{"compound": "TiPt2S2Se4", "space_group": "Cm", "method": "PET-MAD-S 1.6+D3(BJ) (machine-learned potential)", "heat of formation [eV atom⁻¹]": -0.75}